{"formula": "the transition state for diffusion of H into the Ru(10-11) surface", "case": "1.5 H atoms/nm², between its most stable site up to 2.15 Å deep and that 2.15 to 4.3 Å deep", "xc": "rev-vdW-DF2", "vibrational wavenumber of H in the frozen host (lower of two modes normal to the path) [1/cm]": 1692, "H local vibrational mode (LVM) frequency, higher of two normal to the migration path, host frozen [1/cm]": 1795}